Calculated properties

Within PBEsol, Au5NiSb (space group P4/mmm) (at the lattice parameters of Au5NiAs) is found to have a DOS within ~0.2 eV of EF of 0.472 states/eV per atom, a polycrystalline shear modulus in the Voigt-Reuss-Hill approximation of 34.62 GPa, an E_Hill of 97.49 GPa, an elastic tensor component C11 of 208.6 GPa, an elastic tensor component C12 of 143.3 GPa and an elastic tensor component C13 of 171.0 GPa.